First-principles data

Crystal  Case  Functional  Remark  Result
(B, Gd)-codoped w-AlN with B on 4.17% and Gd on 4.17% of cation sites  zero pressure, single Al₄₄B₂Gd₂N₄₈ SQS realization, lowest switching path found with all atoms free to move independently, 48 f.u.  DFT-LDA  not checked against measurements  barrier height for polarization switching 80.4 meV per formula unit
Pca2₁ HfO₂ with La on 3.12% and V on 3.12% of the cation sites  no applied stress, one quasirandom Hf₃₀LaVO₆₄ supercell, single-domain homogeneous reversal by way of the T phase (P4_2/nmc)  r²SCAN+rVV10  not checked against measurements; the tetragonal structure is distorted  barrier height for polarization switching 50.6 meV per formula unit; E_reversed − E_initial (dopants fixed in place) -10.0 meV per formula unit; Ps along c (ΔP/2) 48.9 μC/cm2
polar orthorhombic (Pca21) Hf0.5Zr0.5O2 with Ca on 3.12% of the cation sites and W on 3.12% of the cation sites  stress-free, one quasi-random Hf15Zr15CaWO64 cell, uniform polarization reversal with oxygen crossing the cation planes, through Pbcm  r²SCAN+rVV10  not checked against measurements  barrier height for polarization switching 145.9 meV per formula unit; E_reversed − E_initial (dopants fixed in place) 1.4 meV per formula unit; Ps along c (ΔP/2) 67.8 μC/cm2
polar orthorhombic (Pca21) Hf₀.₅Zr₀.₅O₂  (101) film, +3% biaxial strain, Hf₁₆Zr₁₆O₆₄ SQS cell, homogeneous polarization switching via Pbcm with O crossing the cation planes  DFT (PBEsol)  not checked against measurements  barrier height for polarization switching 195.5 meV per formula unit; Ps along c (ΔP/2) 73.8 μC/cm2